Computed values

At the HSE06@PBE level, the (0001) surface of akimotoite (MgSiO3) in R-3 (18.3 Å film) shows a calculated smallest valence-to-conduction band gap at the same k-point of 5.548 eV. As measured, bulk MgSiO3 (enstatite, Pbca) has a band gap of 8.8 eV (300 K, normal-incidence specular reflectance).

At the HSE06@PBE level, a (0 1 0)-oriented surface of GaAlS3 in C2/m, No. 12 (t_film = 5.4 Å) (remark: doubtful: the cells may differ in a second way, such as a distortion that only some of them made, so their differences needn't come from the stated change) shows a calculated E_gap of 2.97 eV.

According to HSE06, a neutral lithium-on-zinc antisite (10-fold site) in Li2Zn2PAs in R3m, No. 160 (+1.2% biaxial strain in the (0001) plane (cubic {111}), 24-atom supercell) has a calculated largest spacing between adjacent energy levels near the Fermi level of 1.652 eV and a calculated energy of the lowest unoccupied state relative to the highest occupied state of 0.000 eV.

According to r2SCAN, a neutral Nb-on-Ta antisite in TaNbN2 in Amm2 (under +3% of biaxial strain in the (11-20) plane, 32-atom cell, from the pure elements) has a defect formation enthalpy ΔH_f of -0.16 eV.

According to HSEsol, a (0 1 0)-oriented surface of brookite (TiO2) (t_film = 4.6 Å) has a CBM depth below vacuum of 4.37 eV. In experiments on TiO2 (phase not stated), the electron affinity is 4.2 eV (approximate, solar cell photoanode).

According to PBE+D3(BJ), a (1 1 0)-oriented surface of NaCl-type NaI (t_film = 4.5 Å) has a CBM depth below vacuum of 2.33 eV. Experiment gives NaI (Fm-3m) an electron affinity of 1.5 eV.

According to HSE03, Al3GaSb2As2 in Fmm2, No. 42 (remark: doubtful: it includes the strain energy of another functional's geometry) has an E_mix (ref. Al2SbAs and Ga2SbAs, both P-4m2) of 1.523 meV/atom.

At the MACE-MPA-0 (machine-learned potential) level, BaPbZr2O6 in Pmm2, No. 25 shows a volume of 15.3 Å³ per atom.

At the BLYP level, Ag8O3F in P-3m1, No. 164 shows a calculated E_gap of 0.00 eV.

At the r2SCAN level, a (0 0 1)-oriented surface of LiCoAs in P4/nmm, No. 129 (t_film = 6.1 Å) shows an electronic density of states near the Fermi level (within about 0.2 eV) of 0.809 states/eV per atom.

According to PBE, a (11-20)-oriented surface of MoP in P-6m2, No. 187 (t_film = 6.4 Å) (remark: doubtful: it includes the strain energy of another functional's geometry) has a surface energy σ of 2.36 J/m2.

At the vdW-DF-cx level, a two-dimensional (2D) nanosheet of HfVTe4 in P2/m, No. 10 (2 ML) shows a work function of 4.90 eV.

According to optB88-vdW, a (0 1 0)-oriented surface of NiCu5 in Cmmm, No. 65 (t_film = 10.6 Å) (remark: doubtful: it includes the strain energy of another functional's geometry) has a surface energy σ of 1.87 J/m2.

According to PBE+D3(BJ), a (0 0 1)-oriented surface of rock-salt SrS (t_film = 12.0 Å) has a surface energy σ of 0.59 J/m2.

At the AM05 level, TiSnO4 in I-4m2, No. 119 shows a volume of 13.0 Å³ per atom.

At the PBEsol level, SnGe2Si21 in Cm, No. 8 shows a heat of formation of 0.04 eV atom⁻¹.

At the SCAN level, Ge2N2O in Cmc21, No. 36 shows a reciprocal of the direction-averaged inverse hole effective mass of 1.398 m₀.

At the PBEsol level, the (010) surface of PtNiGe2 in P21/m (5.4 Å film) shows a work function of 4.72 eV.

According to PBE, a (0 0 1)-oriented surface of beta-Sn in I41/amd, No. 141 (t_film = 6.5 Å) has a work function of 4.11 eV. As measured, Sn (I41/amd) has a work function of 4.38 eV (clean surface in vacuum).

According to BLYP+D3, a two-dimensional (2D) nanosheet of La2GeBr2 in R-3m, No. 166 (2 ML) has a CBM depth below vacuum of 3.92 eV.

At the PBE level, substitutional nickel in Mn in Fm-3m, No. 225 (1 of 27 replaced) (remark: doubtful: it includes the strain energy of another functional's geometry) shows an energy of substitution of 0.06 eV.

At the r2SCAN level, Pd2Ni3Ir3Si8 in Cm, No. 8 shows a volume of 13.6 Å³ per atom.

At the r2SCAN level, a neutral rhodium self-interstitial in Rh2As in Fm-3m, No. 225 (supercell of 24 atoms) shows an electronic density of states near the Fermi level (within about 0.4 eV) of 0.376 states/eV per atom.

At the PBE level, a (1 0 0)-oriented surface of CrCTe in Pmn21, No. 31 (t_film = 5.1 Å) shows an electronic density of states near the Fermi level (within about 0.2 eV) of 0.372 states/eV per atom, a spin polarization P close to the Fermi level of 66.79 % and a largest local magnetic moment (spin contribution) of 2.357 μ_B.